Computed values

Q: What does transition-state theory on rev-vdW-DF2//r²SCAN+rVV10 give for the reaction O-Fe(C5H5)* + H2S → O-Fe(SH)* + CpH (co-reactant's ligand exchange; following O-H* + FeCp2 → O-Fe(C5H5)* + CpH; the grafted Fe is bonded to one O and one OH of the surface) on SiO2(101) surface (α-cristobalite) bearing 4.9 OH/nm² as single silanols (lateral cell area of 1.63 nm²) (remark: r2SCAN+rVV10 missed its lab check on barriers; the products lie above the transition state)?
A: The log10 of the rate coefficient in s⁻¹ for crossing the barrier out of the adsorbed state at 300 °C is 8.4 and the log10 of the rate coefficient in s⁻¹ for crossing the barrier out of the adsorbed state at 400 °C is 9.1.